Simulation summary

Within LDA, a neutral N-site vacancy (site 2 of 4) in orthorhombic YInSc₄N₆ [Cmmm, No. 65] (relative to the pure elements, supercell of 24 atoms) is found to have a defect formation energy of 2.30 eV.
Within RPBE, a neutral S-site vacancy in cubic ordered CdSe₀.₇₅S₀.₂₅ [P4̄3m, No. 215] (relative to the pure elements, supercell of 32 atoms) (remark: doubtful: it includes the strain energy of another functional's geometry) is found to have a defect formation energy of 2.95 eV.
A neutral Al-site vacancy (next to 2 As and 2 Sb) in tetragonal ordered AlAs₀.₅Sb₀.₅ [P4̄m2, No. 115] (relative to the pure elements, supercell of 32 atoms) was studied in SCAN (remark: doubtful: it includes the strain energy of another functional's geometry), where its defect formation energy equals 3.59 eV.
A neutral Pt-on-Se antisite in a sheet of PtSe2 (36-atom cell, Se-rich) was studied in PBEsol, where its defect formation energy equals 3.36 eV.
Within PBE, a neutral Fe-on-Sb antisite in FeSb3 [Im-3] (32-atom cell, Fe-rich) is found to have a defect formation energy of 2.42 eV.
Within PBE, a neutral O interstitial in alpha-quartz GeO2 [P3221] (27-atom cell, Ge-rich) (remark: doubtful: it includes the strain energy of another functional's geometry) is found to have a defect formation energy of 4.42 eV.
The neutral Ge self-interstitial in monoclinic ordered Sn₀.₁Si₀.₄Ge₀.₅ [Cm, No. 8] (relative to the pure elements, supercell of 30 atoms) was studied in SCAN (remark: doubtful: it includes the strain energy of another functional's geometry), where its defect formation energy equals 3.57 eV.
Within PBE, a neutral Ta-site vacancy in LiNbO3-type LiTaO₃ (relative to the pure elements, supercell of 40 atoms) is found to have a defect formation energy of 17.70 eV.
A neutral La-site vacancy in hexagonal LaHg₂ [P6/mmm, No. 191] (-1% biaxial (0001) strain, 36-atom supercell, La-rich conditions) was studied in PBEsol (remark: doubtful), where its defect formation energy equals 2.29 eV.
Within PBE, a neutral Rb vacancy in RbLi2CaSe4 [Cm] (32-atom cell, from the pure elements) (remark: doubtful: it includes the strain energy of another functional's geometry) is found to have a defect formation energy of 2.68 eV.
A neutral S-site vacancy (site 1 of 3) in trigonal ordered W₀.₅Mo₀.₅S₁.₅Se₀.₅ [P3m1, No. 156] (relative to the pure elements, supercell of 24 atoms) was studied in MACE-MPA-0 (machine-learned potential) (remark: doubtful: it includes the strain energy of another functional's geometry), where its defect formation energy equals 2.85 eV.
Within PET-OMat-S (machine-learned potential), a neutral Mn-site vacancy in rhombohedral ordered MnS₀.₅Se₀.₅ [R3̄m, No. 166] (relative to the pure elements, supercell of 28 atoms) is found to have a defect formation energy of -0.30 eV.
A neutral C-site vacancy (next to 1 Si) in triclinic ordered SnSi₁.₅Ge₁.₅C [P1, No. 1] (relative to the pure elements, supercell of 30 atoms) was studied in SevenNet-l3i5 (machine-learned potential) (remark: doubtful: it relaxed to a cell whose proportions differ from the given one's by over 8%), where its defect formation energy equals -0.94 eV.
Neutral interstitial Li in trigonal SnGe₃Si₈ [P3m1, No. 156] (relative to the pure elements, supercell of 36 atoms) was studied in PBEsol (remark: doubtful: it includes the strain energy of another functional's geometry), where its defect formation energy equals 0.08 eV.
A neutral Ga-site vacancy (site 2 of 4) in monoclinic InGa₄AlN₆ [Cm, No. 8] (relative to the pure elements, supercell of 36 atoms) was studied in PET-OMat-S (machine-learned potential), where its defect formation energy equals 7.12 eV.
Within PW91, a neutral W-site vacancy in hexagonal ordered W₀.₅Mo₀.₅N [P6₃/mmc, No. 194] (relative to the pure elements, supercell of 32 atoms) (remark: doubtful: it includes the strain energy of another functional's geometry) is found to have a defect formation energy of 0.18 eV.
Within PBEsol, a neutral Hf vacancy in Hf3InN4 [Pm-3m] (64-atom cell, from the pure elements) is found to have a defect formation energy of 1.79 eV.
Within r²SCAN, a neutral As-site vacancy (site 2 of 2) in trigonal Ga₃SbAs₂ [P3m1, No. 156] (relative to the pure elements, supercell of 24 atoms) (remark: doubtful: it includes the strain energy of another functional's geometry) is found to have a defect formation energy of 3.43 eV.
A neutral Ti-site vacancy (site 2 of 2) in trigonal ordered Hf₀.₂₅Zr₀.₂₅Ti₀.₅S₂ [P3m1, No. 156] (relative to the pure elements, supercell of 36 atoms) was studied in MACE-MPA-0+D3(BJ) (machine-learned potential), where its defect formation energy equals 5.23 eV.
A neutral Nb vacancy (site 2 of 2) in ZrNb3C4 [R-3m] (32-atom cell, from the pure elements) was studied in PET-OMat-S (machine-learned potential), where its defect formation energy equals 4.60 eV.
Within r²SCAN, a neutral Cu-site vacancy in trigonal ordered CuGa₀.₅Al₀.₅O₂ [P3̄m1, No. 164] (relative to the pure elements, supercell of 32 atoms) (remark: doubtful: it includes the strain energy of another functional's geometry) is found to have a defect formation energy of 1.34 eV.
A neutral Hf-site vacancy in rhombohedral CaHfAs₂ [R3̄m, No. 166] (in-plane biaxial strain of -0.5%, (0001) orientation (pseudocubic {111}), 28-atom simulation cell, elemental phases as reference) was studied in MACE-MPA-0 (machine-learned potential), where its defect formation energy equals 5.02 eV.
Within PET-MAD-S 1.6 (machine-learned potential), a neutral C-site vacancy in rhombohedral Ti₂CN [R3̄m, No. 166] (relative to the pure elements, supercell of 28 atoms) is found to have a defect formation energy of 1.25 eV.
Within MACE-MPA-0+D3(BJ) (machine-learned potential), neutral interstitial H in orthorhombic ordered In₀.₂₅Ga₀.₂₅Al₀.₅Sb [Pmm2, No. 25] (relative to the pure elements, supercell of 32 atoms) is found to have a defect formation energy of 0.89 eV.